DFT results

| Formula | Symmetry | Theory | V/N [Å³/atom] |
|---|---|---|---|
| tetragonal Ba1 N6 Ti5 | P4/nmm | DFT (r2SCAN) | 11.9 |
| ZrNbO3N | Pca21 | hybrid DFT (HSE06) | 10.7 |